Computed values

r2SCAN meta-GGA predicts that the complex formed by a substitutional Pt impurity and H in an interstitial position in diamond cubic Si (charge -1, C1 but nearly Cs symmetry, local vibrational mode: the 3rd highest of 3, a bend or wag of H across its bond to Pt) (remark: the ground state's spin is unsure) has a harmonic vibrational wavenumber of 578 1/cm, a harmonic wavenumber for a supercell of 64 lattice sites with single-k-point sampling of 609 1/cm and a harmonic frequency with ³⁰Si replacing ²⁸Si at a nearby Si site of 577 1/cm.